Simulation summary

DFT-PBEsol gives Al4GeO8 (C2/m) a CBM effective mass of 0.41 m0.